r2SCAN meta-GGA run on amorphous In-Ga-O with In:Ga = 1:2, In atom (bonded to 6 O; 3.31 Å from the defect) at interstitial H (charge -1; as H on metal; nearest metals Ga at 1.7 Å, In at 1.9 Å, Ga at 3.0 Å, Ga at 3.3 Å and In at 3.3 Å) (remark: not checked against measurements; a learned potential made the glass; usually not the lowest form at this charge; without the cell's charged background, about 0.2 eV higher per unit of positive charge; with the core hole its sign may differ) finished: initial-state In 1s core-level binding energy shift relative to the In average in the defect-free film = 0.46 eV, initial-state contribution to the In 1s binding energy shift, referenced to the same atom with no defect present = 0.12 eV
r2SCAN meta-GGA run on non-crystalline In–Ga–Zn oxide with [In]:[Ga]:[Zn] = 3:1:1, In atom (bonded to 6 O; 3.85 Å from the defect) at interstitial H (charge -1; as H on metal; nearest metals In at 1.8 Å, In at 2.0 Å, Ga at 3.2 Å, Zn at 3.3 Å and Ga at 3.5 Å) (remark: not checked against measurements; a learned potential made the glass; usually not the lowest form at this charge; without the cell's charged background, about 0.2 eV higher per unit of positive charge; with the core hole its sign may differ) finished: initial-state In 1s core-level binding energy shift relative to the In average in the defect-free film = -0.19 eV, initial-state contribution to the In 1s binding energy shift, referenced to the same atom with no defect present = -0.15 eV